* Ta(110) bonded to WC-terminated W₂C(110) (ζ-Fe2N type): r2SCAN+rVV10 (remark: this method failed its lab check) work of separation 5.13 J/m², work of adhesion (at most twice the metal's surface energy) 5.13 J/m², contact angle 37 degrees
* hexagonal BN(0001) covered by cubic InSb(110): r2SCAN+rVV10 work of separation 0.21 J/m², shortest distance across 3.60 Å, interface dipole 0.21 eV
* antiperovskite Na₃OCl(100) covered by hexagonal MgTe(10-10): r2SCAN+rVV10 work of separation 0.89 J/m², shortest distance across 1.93 Å, interface dipole 2.14 eV
* P63/mmc Ti3Al(20-21) on F-43m CdS(110): r2SCAN+rVV10 (remark: this method failed a lab check: work of separation) work of separation 2.25 J/m²
* Pt(001) on PtSi(011) (MnP structure): r2SCAN+rVV10 (remark: this method failed its lab check) work of separation 4.05 J/m², work of adhesion (at most twice the metal's surface energy) 4.05 J/m², contact angle 52 degrees
* tetragonal Pb₂ZrTiO₆(110) [perovskite (100)] covered by cubic RbH(100): r2SCAN+rVV10 work of separation 1.62 J/m², shortest distance across 1.98 Å, interface dipole -1.77 eV
* Cmc21 Zn2PN3(100) on R3m InGaZnO4(11-20): r2SCAN+rVV10 work of separation 1.16 J/m², shortest distance across 2.01 Å, interface dipole -0.17 eV
* tetragonal AlGaAs₂(100) [zincblende (110)] covered by hexagonal InGaO₃(11-20): r2SCAN+rVV10 work of separation 1.61 J/m², shortest distance across 1.73 Å, interface dipole -1.39 eV
* tetragonal LaCuOSe(101) covered by orthorhombic V₂MoO₈(100): r2SCAN+rVV10 work of separation 1.29 J/m², shortest distance across 1.87 Å, interface dipole 3.62 eV
* Bi(0001) bonded to MoN(0001) (δ-MoN type): r2SCAN+rVV10 work of separation 0.82 J/m², contact angle 0 degrees, spacing 1.98 Å
* tetragonal WO₃(001) covered by fcc Al(100): r2SCAN+rVV10 (remark: this method failed a lab check: work of separation) work of separation 1.44 J/m²
* rhombohedral MgCN₂(01-12) covered by cubic YH₂(111): r2SCAN+rVV10 (remark: this method failed a lab check: work of separation) work of separation 0.76 J/m²